{"compound": "Mg3HgS2Se2", "space_group": "R3m", "method": "LDA", "ΔH_f [eV/atom]": -1.1}
{"compound": "Ni8Sn", "space_group": "I4/mmm", "method": "SOGGA", "ΔH_f [eV/atom]": -0.1}
{"compound": "tetragonal IrTi₂B₂", "space_group": "P4/mbm", "method": "HSE06", "remark": "doubtful: it includes the strain energy of another functional's geometry", "ΔH_f [eV/atom]": -1.1}
{"compound": "monoclinic In₂CdTe₂Se₂", "space_group": "C2", "method": "PBEsol", "ΔH_f [eV/atom]": -0.4}
{"compound": "rhombohedral Zn₂YSbO₆", "space_group": "R3", "method": "r²SCAN", "ΔH_f [eV/atom]": -2.2}
{"compound": "RbCsS", "space_group": "F-43m", "method": "PET-MAD-S 1.6 (machine-learned potential)", "ΔH_f [eV/atom]": -1.2}
{"compound": "rhombohedral Al₄GaP₃As₂", "space_group": "R3m", "method": "LAK", "remark": "doubtful: it includes the strain energy of another functional's geometry", "ΔH_f [eV/atom]": -0.7}
{"compound": "orthorhombic ordered Ta₀.₅Nb₀.₅C", "space_group": "Pmmn", "method": "LDA", "ΔH_f [eV/atom]": -0.7}